DFT results

Within GGA-PBEsol, tetragonal (P42/nmc) HfO2 with La on 6.25% of the cation sites and P on 6.25% of the cation sites (stress-free, one quasi-random Hf28La2P2O64 cell) (remark: not checked against measurements; the tetragonal cell is distorted, and is tetragonal only on average; the cell is held, and may deform if free) is found to have an average ion-clamped dielectric constant ε∞ of 4.99.

Sr,W-codoped polar orthorhombic HfO₂ (Pca2₁) with 3.12% Sr and 3.12% W on the cation sites (stress-free, one quasi-random Hf30SrWO64 cell) was studied in GGA-PBEsol (remark: not checked against measurements), where its average ion-clamped dielectric constant ε∞ equals 5.20.

Y,V-codoped polar orthorhombic ZrO₂ (Pca2₁) with 6.25% Y and 6.25% V on the cation sites (stress-free, one quasi-random Zr28Y2V2O64 cell) was studied in DFT-LDA (remark: not checked against measurements), where its average ion-clamped dielectric constant ε∞ equals 5.68.

Within HSE, monoclinic (P21/c) HfO2 with Sc on 3.12% of the cation sites and P on 3.12% of the cation sites (stress-free, one quasi-random Hf30ScPO64 cell) (remark: not checked against measurements) is found to have an average ion-clamped dielectric constant ε∞ of 4.18.

Sr,Ta-codoped polar orthorhombic Hf₀.₅Zr₀.₅O₂ (Pca2₁) with 3.12% Sr and 6.25% Ta on the cation sites (stress-free, one quasi-random Zr15Hf14Ta2SrO64 cell) was studied in r2SCAN+rVV10 (remark: not checked against measurements), where its average ion-clamped dielectric constant ε∞ equals 4.92.

Within HSE, polar orthorhombic (Pca21) ZrO2 with Si on 3.12% of the cation sites and Ce on 3.12% of the cation sites (stress-free, one quasi-random Zr30SiCeO64 cell) (remark: not checked against measurements) is found to have an average ion-clamped dielectric constant ε∞ of 4.67.

Within DFT-LDA, barium and tungsten co-doped Hf₀.₅Zr₀.₅O₂, monoclinic P21/c polymorph, 3.12% and 3.12% of cation sites respectively (stress-free, one quasi-random Hf15Zr15BaWO64 cell) (remark: not checked against measurements) is found to have an average ion-clamped dielectric constant ε∞ of 5.27.

tetragonal P42/nmc ZrO₂ with Ge and Ti substituting 6.25% and 6.25% of the cations, respectively (stress-free, one quasi-random Zr28Ge2Ti2O64 cell) was studied in r2SCAN+rVV10 (remark: not checked against measurements), where its average ion-clamped dielectric constant ε∞ equals 5.11.

lanthanum and tungsten co-doped ZrO₂, monoclinic P21/c polymorph, 12.5% and 6.25% of cation sites respectively (stress-free, one quasi-random Zr26La4W2O64 cell) was studied in DFT-LDA (remark: not checked against measurements; the monoclinic phase is strongly distorted), where its average ion-clamped dielectric constant ε∞ equals 5.35.

Within r2SCAN+rVV10, polar orthorhombic (Pca21) Hf0.75Zr0.25O2 with Ti on 3.12% of the cation sites (stress-free, one quasi-random Hf23Zr8TiO64 cell) (remark: not checked against measurements) is found to have an average ion-clamped dielectric constant ε∞ of 4.88.

calcium and tantalum co-doped HfO₂, monoclinic P21/c polymorph, 6.25% and 12.5% of cation sites respectively (stress-free, one quasi-random Hf26Ta4Ca2O64 cell) was studied in HSE (remark: not checked against measurements), where its average ion-clamped dielectric constant ε∞ equals 4.31.

Within HSE, germanium and cerium co-doped ZrO₂, monoclinic P21/c polymorph, 3.12% and 3.12% of cation sites respectively (stress-free, one quasi-random Zr30GeCeO64 cell) (remark: not checked against measurements) is found to have an average ion-clamped dielectric constant ε∞ of 4.52.

Within HSE, Sr,Mo-codoped polar orthorhombic HfO₂ (Pca2₁) with 3.12% Sr and 3.12% Mo on the cation sites (stress-free, one quasi-random Hf30SrMoO64 cell) (remark: not checked against measurements) is found to have an average ion-clamped dielectric constant ε∞ of 4.47.

the tetragonal polymorph of Hf₀.₇₅Zr₀.₂₅O₂ (P42/nmc) with germanium replacing 3.12% of the host cations (stress-free, one quasi-random Hf23Zr8GeO64 cell) was studied in HSE (remark: not checked against measurements), where its average ion-clamped dielectric constant ε∞ equals 4.51.

P21/c Hf₀.₂₅Zr₀.₇₅O₂ with 3.12% of the cations replaced by Ti (stress-free, one quasi-random Zr24Hf7TiO64 cell) was studied in r²SCAN (remark: not checked against measurements), where its average ion-clamped dielectric constant ε∞ equals 4.84.

La,Cl-codoped polar orthorhombic Hf₀.₅Zr₀.₅O₂ (Pca2₁) with La on 6.25% of cation sites and Cl on 3.12% of anion sites (stress-free, one quasi-random Hf15Zr15La2O62Cl2 cell) was studied in HSE (remark: not checked against measurements), where its average ion-clamped dielectric constant ε∞ equals 4.57.